Computed values

Formula  Symmetry  System  Method  Remark  Result
BeZnS$_{2}$  P$\bar{4}$m2  uniaxial strain ε = -1.5% along [001]  r2SCAN  -  average volume per atom 16.8 Å³ per atom
Rb$_{2}$HgBr$_{3}$Cl  Cm  -  PBEsol  -  frequency of the lowest Γ-point optical mode (negative values denote imaginary frequencies) 13.81 cm-1; mean clamped-ion dielectric constant 3.522; orientationally averaged refractive index in the long-wavelength limit 1.877
TiMoSb  I4mm  -  PBEsol  -  bulk resistivity × MFP, directional mean 9.665 10⁻¹⁶ Ω m²; ρλ figure of merit for basal-plane transport 13.43 10⁻¹⁶ Ω m²; ρ$_{0}$ × λ (∥ c) 6.191 10⁻¹⁶ Ω m²; Hill-averaged Poisson ratio 0.304; polycrystalline longitudinal sound velocity 5.581 km/s; transverse sound velocity v$_{t}$ of the polycrystalline aggregate 2.960 km/s
LiAlI$_{4}$  I$\bar{4}$  -  HSE06  -  average volume per atom 43.5 Å³ per atom
Cd$_{3}$Zn$_{2}$Se$_{2}$Te$_{3}$  R3m  -  r2SCAN  without LO-TO splitting  highest phonon wavenumber at q = 0 (without LO–TO splitting) 217 cm-1
IrPdCuGa  F-43m  at 10 GPa  HSE12s  -  mean density of states in a window of roughly ±0.2 eV centred on E$_{F}$ 0.249 states/eV per atom; mean magnitude of the group velocity on the Fermi surface 7.805 10⁵ m/s
Pt$_{2}$Se$_{3}$Te  P3m1  -  HSE06+D3(BJ)  -  formation energy -0.46 eV atom⁻¹
K$_{2}$CdSnS$_{4}$  I$\bar{4}$  external pressure of 0.5 GPa  HISS+SOC  -  theoretical minimum direct band gap 3.374 eV